We ran PET-OMat-S (machine-learned potential) on AuTa4 (Fmmm, No. 69) and found that its ΔE_f is -0.06 eV atom⁻¹.
When Si6C5Sn (P3m1, No. 156) is calculated with vdW-DF-C09 (remark: doubtful: it includes the strain energy of another functional's geometry), the ΔE_f is 0.44 eV atom⁻¹.
When Ga5P4Sb (R3m, No. 160) is calculated with GGA-PBEsol, the ΔE_f is -0.30 eV atom⁻¹.
We ran GGA-PBEsol on Bi2Al3P3S3 (Pmm2) and found that its ΔE_f is -0.32 eV atom⁻¹.